Simulation summary

When CoKO2 (space group I-42d, #122) is calculated with r2SCAN linear response, Monte Carlo, the Néel temperature by linear response is 535 K.
When β′-MoO3 (space group P21/c, #14) is calculated with DD-r2SCANH with spin-orbit coupling, the excess of the least direct gap over the band gap by DD-r2SCANH is 0.00 eV.